Calculated properties

tetragonal Nd2Au3Sn6 (I4mm, #107) / r²SCAN (remark: 4f moments left out) / net magnetic moment μ: 0.00 Bohr magnetons per atom
trigonal KBe2F5 (P-3, #147) / r²SCAN / net magnetic moment μ: 0.00 Bohr magnetons per atom
monoclinic In2AlHTe3S (Cm, #8) / r²SCAN / net magnetic moment μ: 0.00 Bohr magnetons per atom
cubic Ni4RhTe4 (Fm-3m, #225) / GGA-PBEsol / net magnetic moment μ: 0.00 Bohr magnetons per atom
cubic Li2AgAl (F-43m, #216) / r²SCAN / net magnetic moment μ: 0.00 Bohr magnetons per atom
hexagonal SmRhPb (P-62m, #189) / r²SCAN (remark: 4f moments left out) / net magnetic moment μ: 0.00 Bohr magnetons per atom
bilayer Ruddlesden-Popper Sr3Mo2O7 / GGA-PBE / net magnetic moment μ: 0.00 Bohr magnetons per atom
rhombohedral Cu2SnS4 (R-3m, #166) / r²SCAN / net magnetic moment μ: 0.00 Bohr magnetons per atom
Nb2AsN (P63/mmc) / GGA-PBE / net magnetic moment μ: 0.00 Bohr magnetons per atom
rhombohedral K4HgP2 (R-3m, #166) / r2SCAN+D3 / net magnetic moment μ: 0.00 Bohr magnetons per atom
orthorhombic K2AgSb (Cmcm, #63) / r2SCAN+rVV10 / net magnetic moment μ: 0.00 Bohr magnetons per atom
Ti2FeGa8 (P4/mmm) / r²SCAN / net magnetic moment μ: 0.00 Bohr magnetons per atom